First-principles data

crystal, symmetry, theory, result
Ag2CdGeSeS3, Cm, HSE, calculated band gap Eg 1.42 eV
La3Si2O, Cmmm, r2SCAN+rVV10, mass per unit volume 5.87 g/cm^3; energy above the convex hull of competing phases 146 meV per atom; cohesive energy of the solid 5.66 eV atom⁻¹; density of states at the Fermi level 0.58 per eV per atom
Au8SbO4(AsO4)7, "C2, monoclinic", HSE, calculated band gap Eg 3.65 eV
Ba2CrSbO6, "P63/mmc, hexagonal", r²SCAN, mass per unit volume 6.70 g/cm^3; energy above the convex hull of competing phases -21 meV per atom; cohesive energy of the solid 5.23 eV atom⁻¹
Mg2Ag6In, "P42/mnm, tetragonal", r²SCAN, atomic volume 18.0 Å³/atom
HfTiN (100), "Cmmm, orthorhombic", the study of adsorption in HSE06 (starting from r2SCAN's structures), H adsorption energy (HSE06) -1.19 eV; N adsorption energy (HSE06) -2.23 eV; HSE06 adsorption energy of H relative to that of N 1.04 eV
VFe4 (001), "Fmmm, orthorhombic", RPBE, E_ads(O) from RPBE -0.74 eV; E_ads(C) from RPBE 0.95 eV; RPBE adsorption energy of C relative to that of O 1.686 eV
KLi3SiO4, "I4/m, tetragonal", r²SCAN, ΔEf -2.49 eV atom⁻¹
Li4Fe3Ti3Nb2O16, "P1, triclinic", r²SCAN, G 61 GPa; Young's modulus 156 GPa
CuCoO2, P63/mmc, GGA-PBEsol, net spin moment 0.00 μB per atom
Ga2GeO5, Cmcm, "a calculation of effective masses (r2SCAN on HSE06's structure, without spin-orbit coupling)", splitting between the spin-up and spin-down conduction band minima 0.00 eV; interband spacing to the next-higher band at the electron band edge 2.40 eV; minimum energy spacing between the highest and second-highest valence bands near the band edge 0.00 eV; hole effective mass in the lightest direction 0.99 m0; mh* along the heaviest direction 4.30 m0; energy separation between the VBM and the opposite-spin valence band edge 0.00 eV
Li3MnO3, "P42/mnm, tetragonal", HSE, calculated direct band gap 4.03 eV